Simulation summary

orthorhombic ScTe5 (space group Cmcm, #63), compare: mixture
functional: BEEF-vdW against the same mixture
reaction energy for formation from competing phases with the BEEF-vdW functional: 45 meV/atom

hexagonal Zr5Ga4 (space group P63/mcm, #193), compare: mixture
functional: BEEF-vdW against the same mixture
reaction energy for formation from competing phases with the BEEF-vdW functional: 19 meV/atom

half-Heusler HfNiSn (space group F-43m, #216), compare: mixture
functional: BEEF-vdW against the same mixture
reaction energy for formation from competing phases with the BEEF-vdW functional: -110 meV/atom

tetragonal La3Ni4Si4 (space group I4/mmm, #139), compare: mixture
functional: BEEF-vdW against the same mixture
reaction energy for formation from competing phases with the BEEF-vdW functional: 23 meV/atom

rhombohedral Ti2WB6 (space group R-3m, #166), compare: mixture
functional: BEEF-vdW against the same mixture
reaction energy for formation from competing phases with the BEEF-vdW functional: 26 meV/atom

rhombohedral ScHf10N12 (space group R3m, #160), compare: mixture
functional: BEEF-vdW against the same mixture
reaction energy for formation from competing phases with the BEEF-vdW functional: 73 meV/atom